Task: estimate the r2SCAN result for the Al_Cu^{×} defect (next to 4 Al, 2 Cu and 2 V) in VCu5Al2 (#47) (32-atom supercell, referenced to the pure elements).
Answer: ΔE_f 0.21 eV